Crystal, Space group, System, Theory, Remark, Result
diamond cubic Si, No. 227, "Ti substitutional (Ti_Si), zero net charge", r2SCAN, -, diagonal element of the isotropic on-site force-constant matrix of Ti 10.9 eV/Å²
3C-SiC, No. 216, "Ti on the C site (Ti_C), relaxed off-site Ti, interstitial–vacancy-like configuration, defect charge +2", r2SCAN, -, Ti self-force constant along the softest principal axis 23.6 eV/Å²; intermediate principal on-site spring constant k_mid of titanium 32.7 eV/Å²; on-site force constant of Ti along the stiffest direction 32.7 eV/Å²
wurtzite AlN, -, "Ti on the Al site (Ti_Al), neutral charge state with 1 unpaired electron", r2SCAN, -, Ti self-force constant along the softest principal axis 13.3 eV/Å²; intermediate principal on-site spring constant k_mid of titanium 14.0 eV/Å²; on-site force constant of Ti along the stiffest direction 26.8 eV/Å²
beta-Si3N4, -, "Ti on the Si site (Ti_Si), zero net charge", PBEsol, its small supercell probably lowers the symmetry, Ti self-force constant along the softest principal axis 25.9 eV/Å²; intermediate principal on-site spring constant k_mid of titanium 31.3 eV/Å²; on-site force constant of Ti along the stiffest direction 37.5 eV/Å²